(0 0 1) RuCoAl2 surface in P21, 9.3 Å film / DFT-LDA / density of states within about 0.2 eV of the Fermi level: 1.117 states/eV per atom